Compound  System  Functional  Remark  Result
amorphous InGaZnO4 (cooled at 270 K/ps)  Zn atom (neighbours O at 1.91, 1.97, 1.97 and 2.11 Å; nearest metal Ga at 2.79 Å), defect-free, quenched sample 5  LAK ΔSCF on r2SCAN geometries  not checked against measurements; a learned potential made the glass  Zn 2p core-level binding energy shift relative to the Zn average in the defect-free film -0.09 eV
w-aluminium nitride  vacancy on the N sublattice (V$_{N}$), charge 0, spin 1/2, about Cs symmetry, nucleus: Al with 4 N at 1.88 to 1.90 Å, 5.89 Å from the atom with the most spin, mean of 2 alike  HSE06  the isotropic part lacks core polarization  smallest-magnitude principal value of the ²⁷Al hyperfine tensor 8.66 MHz; intermediate-magnitude principal value of the ²⁷Al hyperfine tensor 8.92 MHz; principal ²⁷Al hyperfine coupling of largest magnitude 11.8 MHz
adlayer of Cp on Ni/Si-terminated NiSi(010) (axes b < a < c)  slab cell with a surface area of 1.73 nm²  rev-vdW-DF2  not checked against measurements  mean reaction energy per adsorbate for forming the adlayer from CH$_{4}$(g) and H$_{2}$(g), at 4.0 nm⁻² 5.19 eV
a-Si$_{3}$N$_{4}$ with 4.3 NH$_{2}$/nm² and 4.3 NH/nm²  reaction N-H* + MoO2Cl2 → N-MoO2Cl* + HCl at a full inhibitor layer of methanesulfonic acid (bound by MeSO3H + NH2* → CH3SO3* + NH3; 3.4 per nm²), less one molecule per cell,, in-plane cell area 1.16 nm²  r2SCAN+rVV10  not checked against measurements; its edge-sharing tetrahedra may be unusually reactive; one patch of a glass that a learned potential made; the slab has a lower form  apparent activation energy relative to the separated reactants 0.54 eV; reaction barrier from the adsorbed state 1.58 eV; E(adsorbed products) − E(separated reactants) -0.10 eV; net reaction energy with reactants and products at infinite separation 0.25 eV
reaction Ru(MeCp)2(g) + 32/3 H2(g) → Ru(s) + 19/6 C2H4(g) + 17/3 CH4(g)  -  RPBE//rev-vdW-DF2  this method missed its lab check, putting depositions too far uphill  reaction energy (electronic) -6.64 eV; Gibbs free energy of reaction at 200 °C and 1 bar partial pressure of each gas -4.36 eV; Gibbs free energy of reaction at 300 °C and 1 bar partial pressure of each gas -4.20 eV; Gibbs free energy of reaction at 400 °C and 1 bar partial pressure of each gas -4.00 eV
BO/Mo(110)  -  rev-vdW-DF2  this method missed its lab check  E$_{form}$ (ref. BH$_{3}$(g), H$_{2}$O(g), H$_{2}$(g)) -2.57 eV
2×1-reconstructed Si$_{0.5}$Ge$_{0.5}$(100) surface, one Cl per dimer atom  etch step (*Si)GeCl3 + HCl(g) → *SiH + GeCl4(g) (HCl breaking the last Ge-Si back bond; once the site has reacted with 2 Cl2), initial Ge site coordination: 3 Cl at 2.17/2.17/2.17 Å + 1 Si at 2.52 Å, A$_{cell}$ = 1.22 nm²  HSE06-D3(BJ)//r2SCAN+rVV10  r2SCAN+rVV10 missed its lab check on barriers; a barrierless path may exist; a higher saddle may lie on the way; includes the strain of a crowded layer; one random arrangement of the alloy; the saddle covers only a later part of the step  energy barrier from the adsorbed state 0.76 eV; E$_{TS}$ relative to the separated reactants 0.54 eV; overall barrier including desorption (largest rise from any state to a later one) 0.76 eV
N$_{2}$/TiSi(210) adsorption system (Si-terminated surface, crystal axes chosen so that b < c < a)  -  RPBE//rev-vdW-DF2  the same calculation in rev-vdW-DF2 missed its lab check  adsorption energy E$_{ads}$ (negative = bound) -0.29 eV; ΔE$_{f}$ [NH$_{3}$(g)/H$_{2}$(g) reference] 1.32 eV